Simulation summary

| compound | system | theory | work function Φ [eV] |
|---|---|---|---|
| bornhardtite (tricobalt tetraselenide) | (111) face | r²SCAN | 5.39 |